Calculated properties

β-Si3N4 (P63/m), Hf on Si's site next to a vacancy of N, on the N site with 3 Si neighbours at a mean 1.73 Å, net spin 0 μB at charge +1 and 1 μB at charge 0 by r²SCAN -> ΔQ (+1/0) 2.05 amu^½ Å, largest atomic displacement between the +1 and 0 charge states 0.14 Å
O_i point defect near the interface of a-La<sub>2</sub>O<sub>3</sub> on a-SiO<sub>2</sub>, in a-SiO<sub>2</sub>, 4.8 Å from interface 2, nearest neighbours 1 O + 1 Si (q = 0) and 2 Si (q = -2) by HSE (remark: one site in one model; a metastable level; this method missed its lab check; includes rebonding) -> ΔQ (0/-1) 5.9 amu^½ Å
4H-SiC (No. 186), Si antisite on the C site paired with a H interstitial (Si<sub>C</sub>–H<sub>i</sub>), k-type C site, M = 1 μB (q = 0), M = 0 μB (q = -1), metastable structure at q = 0 by DD-r²SCAN (remark: one charge is never the lowest (negative U)) -> ΔQ (0/-1) 0.80 amu^½ Å, largest atomic displacement between the 0 and -1 charge states 0.09 Å
monoclinic HfO2 (P21/c), vacancy of Hf next to interstitial H, net spin 0 μB at charge +1 and 1 μB at charge 0, in a metastable form at charge 0 by HISS -> ΔQ (+1/0) 5.42 amu^½ Å, largest atomic displacement between the +1 and 0 charge states 0.79 Å
rutile GeO<sub>2</sub> (No. 136), substitutional Hg impurity at the Ge site (HgGe), spin state with total moment 1 μB for defect charge -1 and 0 μB for defect charge -2 by r²SCAN -> ΔQ (-1/-2) 1.08 amu^½ Å, largest atomic displacement between the -1 and -2 charge states 0.09 Å
wurtzite GaN (No. 186), substitutional In impurity at the Ga site paired with a H interstitial (In<sub>Ga</sub>–H<sub>i</sub>), μ<sub>tot</sub>(q = 0) = 1 μB, μ<sub>tot</sub>(q = -1) = 0 μB, q = 0 in a metastable atomic configuration by r²SCAN (remark: one charge is never the lowest (negative U); the pair isn't bound at some charges) -> ΔQ (0/-1) 1.98 amu^½ Å, largest atomic displacement between the 0 and -1 charge states 0.19 Å
B1 MgO, substitutional Ag impurity at the Mg site (AgMg), spin state with total moment 1 μB for defect charge +2 and 2 μB for defect charge +1 by DD-r²SCAN -> ΔQ (+2/+1) 1.36 amu^½ Å, largest atomic displacement between the +2 and +1 charge states 0.14 Å
monoclinic ZrO2 (P21/c), Fe on Zr's site, net spin 4 μB at charge 0 and 5 μB at charge -1 by r²SCAN (remark: the spin is unsure) -> ΔQ (0/-1) 2.42 amu^½ Å, largest atomic displacement between the 0 and -1 charge states 0.20 Å
BN (No. 216), substitutional Ti impurity at the B site (TiB), spin state with total moment 0 μB for defect charge +1 and 1 μB for defect charge 0 by HISS -> ΔQ (+1/0) 0.53 amu^½ Å, largest atomic displacement between the +1 and 0 charge states 0.05 Å
β-Ga<sub>2</sub>O<sub>3</sub> (No. 12), substitutional Se impurity at the O site (SeO), O site, CN = 3 (Ga), d<sub>avg</sub> = 1.91 Å, M = 0 μB (q = +4), 1 μB (q = +3), metastable at q = +4 by r²SCAN (remark: it has rearranged away from the named sites; one charge is never the lowest (negative U); an unsure charge correction) -> ΔQ (+4/+3) 5.34 amu^½ Å, largest atomic displacement between the +4 and +3 charge states 0.45 Å
InGaZnO<sub>4</sub> (indium gallium zinc oxide) (No. 10), substitutional N impurity at the O site paired with a H interstitial (N<sub>O</sub>–H<sub>i</sub>), cation-ordered structure, O site coordinated by 2 Ga + 2 Zn, average distance 2.03 Å, total magnetic moment 1 μB for q = +3 and 0 μB for q = +2, metastable configuration for q = +2 by HISS (remark: one charge is never the lowest (negative U); the pair isn't bound at some charges) -> ΔQ (+3/+2) 3.71 amu^½ Å, largest atomic displacement between the +3 and +2 charge states 0.27 Å
hexagonal La<sub>2</sub>O<sub>3</sub> (No. 164), substitutional Co impurity at the La site (CoLa), μ<sub>tot</sub>(q = -1) = 3 μB, μ<sub>tot</sub>(q = -2) = 2 μB, q = -1 in a metastable atomic configuration by HSE (remark: it has rearranged away from the named sites) -> ΔQ (-1/-2) 3.21 amu^½ Å, largest atomic displacement between the -1 and -2 charge states 0.26 Å
diamond cubic Si (Fd-3m), In on Si's site next to interstitial C, net spin 1 μB at charge 0 and 0 μB at charge -1 by HISS -> ΔQ (0/-1) 1.05 amu^½ Å, largest atomic displacement between the 0 and -1 charge states 0.09 Å
bixbyite In<sub>2</sub>O<sub>3</sub>, substitutional Sn impurity at the In site paired with an In vacancy defect (SnIn–VIn), In sites: CN = 6 to O, d<sub>avg</sub> = 2.18 Å, and CN = 6 to O, d<sub>avg</sub> = 2.19 Å, M = 2 μB (q = +2), 1 μB (q = +1) by HSE -> ΔQ (+2/+1) 2.89 amu^½ Å, largest atomic displacement between the +2 and +1 charge states 0.16 Å
zinc blende ZnSe, substitutional Fe impurity at the Zn site (FeZn), spin state with total moment 5 μB for defect charge +1 and 4 μB for defect charge 0 by DD-r²SCAN -> ΔQ (+1/0) 1.82 amu^½ Å, largest atomic displacement between the +1 and 0 charge states 0.06 Å
As vacancy close to the interface between Al<sub>2</sub>O<sub>3</sub> and the As-terminated In<sub>0.5</sub>Ga<sub>0.5</sub>As(001) surface, 1.1 Å into the In0.5Ga0.5As from interface 1, the upper As-terminated (001) face of In0.5Ga0.5As against Al2O3, at a site bonded to 1 Al + 1 Ga + 1 In by HSE (remark: one site in one model; not converged with the cell's size; this method missed its lab check; includes rebonding) -> ΔQ (+3/+1) 20.2 amu^½ Å
In_i point defect near the interface of a-Al<sub>2</sub>O<sub>3</sub> on a-InGa<sub>3</sub>Zn<sub>2</sub>O<sub>8</sub>, 1.7 Å into amorphous InGa<sub>3</sub>Zn<sub>2</sub>O<sub>8</sub> from interface 1, bonded to 5 O at charge +3 and to 3 O + 1 Zn at charge +1 by HSE (remark: one site in one model; the glass itself may hold the carrier; includes a wider rearrangement of the stack; not converged with the cell's size; this method missed its lab check; includes rebonding) -> ΔQ (+3/+1) 30.2 amu^½ Å
O_i point defect near the interface of a-ZrO<sub>2</sub> on a-Al<sub>2</sub>O<sub>3</sub>, in a-ZrO<sub>2</sub>, 4.3 Å from interface 1, nearest neighbours 1 O + 2 Zr (q = +2) and 3 Zr (q = -2) by HSE (remark: one site in one model; includes a wider rearrangement of the stack; the defect moves or rebonds away from this site; its depth differs with its charge; this method missed its lab check; includes rebonding) -> ΔQ (+2/0) 19.1 amu^½ Å
diamond-cubic Ge, substitutional C atom paired with a substitutional C atom (CGe–CGe), μ<sub>tot</sub>(q = -2) = 0 μB, μ<sub>tot</sub>(q = -3) = 1 μB, q = -2 in a metastable atomic configuration by HSE (remark: the pair isn't bound at some charges) -> ΔQ (-2/-3) 2.00 amu^½ Å, largest atomic displacement between the -2 and -3 charge states 0.10 Å
sapphire (Al<sub>2</sub>O<sub>3</sub>), substitutional C impurity at the Al site paired with an O vacancy defect (CAl–VO), μ<sub>tot</sub>(q = +3) = 0 μB, μ<sub>tot</sub>(q = +2) = 1 μB, q = +3 in a metastable atomic configuration by DD-r²SCAN (remark: one charge is never the lowest (negative U)) -> ΔQ (+3/+2) 1.85 amu^½ Å, largest atomic displacement between the +3 and +2 charge states 0.28 Å
wurtzite AlN, substitutional Hf impurity at the Al site (HfAl), spin state with total moment 0 μB for defect charge +1 and 1 μB for defect charge 0 by HISS -> ΔQ (+1/0) 2.17 amu^½ Å, largest atomic displacement between the +1 and 0 charge states 0.13 Å
quartz (SiO<sub>2</sub>) (No. 154), substitutional C impurity at the O site paired with an O vacancy defect (CO–VO), spin state with total moment 1 μB for defect charge +1 and 2 μB for defect charge 0 by DD-r²SCAN (remark: the spin is unsure) -> ΔQ (+1/0) 3.74 amu^½ Å, largest atomic displacement between the +1 and 0 charge states 0.59 Å
C (No. 227), substitutional Si atom paired with a H interstitial (Si<sub>C</sub>–H<sub>i</sub>), μ<sub>tot</sub>(q = 0) = 1 μB, μ<sub>tot</sub>(q = -1) = 0 μB, q = 0 in a metastable atomic configuration by r²SCAN (remark: the pair isn't bound at some charges) -> ΔQ (0/-1) 0.67 amu^½ Å, largest atomic displacement between the 0 and -1 charge states 0.10 Å
zircon-type HfSiO<sub>4</sub>, substitutional Cu impurity at the Hf site (CuHf), spin state with total moment 1 μB for defect charge -2 and 0 μB for defect charge -3 by DD-r²SCAN -> ΔQ (-2/-3) 2.29 amu^½ Å, largest atomic displacement between the -2 and -3 charge states 0.14 Å